DFT results

Calculations on CsAuTeSe2 (space group C2/c) with r²SCAN (remark: without LO-TO splitting) yield a highest-frequency Γ mode without LO–TO splitting of 229 cm-1. With GFN1-xTB (tight binding), we obtain for Pb4SnSe2Te3 (space group R3m) (remark: without LO-TO splitting) a highest-frequency Γ mode without LO–TO splitting of 200 cm-1. Calculations on Zn7Ni (space group Fm-3m) with GGA-PBEsol (remark: without LO-TO splitting) yield a highest-frequency Γ mode without LO–TO splitting of 235 cm-1. Calculations on Au4MnTe4 (space group I-42m) with GGA-PBEsol (remark: without LO-TO splitting) yield a highest-frequency Γ mode without LO–TO splitting of 186 cm-1. With PET-OMat-S+D3(BJ) (machine-learned potential), we obtain for half-Heusler YNiBi (remark: without LO-TO splitting) a highest-frequency Γ mode without LO–TO splitting of 188 cm-1. With SevenNet-l3i5 (machine-learned potential), we obtain for Hf2PdC (space group Cmcm) (remark: without LO-TO splitting) a highest-frequency Γ mode without LO–TO splitting of 515 cm-1. With GGA-PBEsol, we obtain for Mo2WN (space group P63/mmc) (remark: without LO-TO splitting) a highest-frequency Γ mode without LO–TO splitting of 629 cm-1. With r²SCAN, we obtain for ordered GaP0.5As0.5 (space group P3m1) (remark: without LO-TO splitting) a highest-frequency Γ mode without LO–TO splitting of 374 cm-1. With SevenNet-0 (machine-learned potential), we obtain for BaRhCoSnSi (space group Imm2) (remark: without LO-TO splitting) a highest-frequency Γ mode without LO–TO splitting of 367 cm-1. Calculations on Al2F3 (space group C2/m) with PET-MAD-S 1.6 (machine-learned potential) (remark: without LO-TO splitting) yield a highest-frequency Γ mode without LO–TO splitting of 630 cm-1. With GGA-PBEsol, we obtain for MgAuF5 (space group P-1) (remark: without LO-TO splitting) a highest-frequency Γ mode without LO–TO splitting of 617 cm-1. With SevenNet-0 (machine-learned potential), we obtain for Co5CuAg6 (space group Cmmm) (remark: without LO-TO splitting) a highest-frequency Γ mode without LO–TO splitting of 192 cm-1. With PET-OMat-S (machine-learned potential), we obtain for TiNbMo3Al3 (space group Pmm2) (remark: without LO-TO splitting) a highest-frequency Γ mode without LO–TO splitting of 344 cm-1. Calculations on Sc6TaO12 (space group R-3) with MACE-MPA-0 (machine-learned potential) (remark: without LO-TO splitting) yield a highest-frequency Γ mode without LO–TO splitting of 736 cm-1. Calculations on VNb (space group Pmm2) with HISS (remark: doubtful: it relaxed to a cell whose proportions differ from the given one's by over 8%; without LO-TO splitting) yield a highest-frequency Γ mode without LO–TO splitting of 312 cm-1. Calculations on Al2SnTe (space group I-42d) with GGA-PBEsol (remark: without LO-TO splitting) yield a highest-frequency Γ mode without LO–TO splitting of 334 cm-1. With MACE-MPA-0 (machine-learned potential), we obtain for PdCuSn (space group P4/nmm) (remark: without LO-TO splitting) a highest-frequency Γ mode without LO–TO splitting of 172 cm-1. Calculations on Co3Pt2 (space group P-3m1) with PET-OMat-S (machine-learned potential) (remark: without LO-TO splitting) yield a highest-frequency Γ mode without LO–TO splitting of 278 cm-1. With HSE, we obtain for Ta6FeP2 (space group P-62m) (remark: without LO-TO splitting) a highest-frequency Γ mode without LO–TO splitting of 364 cm-1. With HSE, we obtain for NaCl-type ytterbium arsenide (remark: without LO-TO splitting) a highest-frequency Γ mode without LO–TO splitting of 163 cm-1. Calculations on MnFePdNi9 (space group P4mm) with PET-OMat-S (machine-learned potential) (remark: without LO-TO splitting) yield a highest-frequency Γ mode without LO–TO splitting of 280 cm-1. With GGA-PBEsol, we obtain for Pb4ZnS2Se3 (space group R-3m) (remark: without LO-TO splitting) a highest-frequency Γ mode without LO–TO splitting of 231 cm-1. Calculations on UV2 (space group Fd-3m) with GGA-PBEsol (remark: without LO-TO splitting) yield a highest-frequency Γ mode without LO–TO splitting of 347 cm-1. Calculations on SrScPt2Ga2 (space group P-3m1) with HSE (remark: without LO-TO splitting) yield a highest-frequency Γ mode without LO–TO splitting of 238 cm-1. Calculations on triuranium octaoxide (space group P-62m) with GGA-PBEsol (remark: without LO-TO splitting) yield a highest-frequency Γ mode without LO–TO splitting of 573 cm-1. Calculations on SrWF6 (space group R-3m) with GGA-PBEsol (remark: without LO-TO splitting) yield a highest-frequency Γ mode without LO–TO splitting of 632 cm-1. With GGA-PBEsol, we obtain for BaPbTi2O6 (space group Amm2) (at 10 GPa) (remark: without LO-TO splitting) a highest-frequency Γ mode without LO–TO splitting of 744 cm-1. Calculations on MoTi4N5 (space group I4/mmm) with SevenNet-0 (machine-learned potential) (remark: without LO-TO splitting) yield a highest-frequency Γ mode without LO–TO splitting of 526 cm-1. Calculations on Cu2Al2GeO6 (space group C2/m) with SevenNet-l3i5 (machine-learned potential) (remark: without LO-TO splitting) yield a highest-frequency Γ mode without LO–TO splitting of 714 cm-1. With MACE-MPA-0 (machine-learned potential), we obtain for Sc5SbBi4 (space group I4/m) (remark: without LO-TO splitting) a highest-frequency Γ mode without LO–TO splitting of 190 cm-1. With HSE, we obtain for MgMoN2 (space group R-3m) (remark: without LO-TO splitting) a highest-frequency Γ mode without LO–TO splitting of 714 cm-1. With r²SCAN, we obtain for In3SnBi (space group P21/m) (remark: without LO-TO splitting) a highest-frequency Γ mode without LO–TO splitting of 117 cm-1.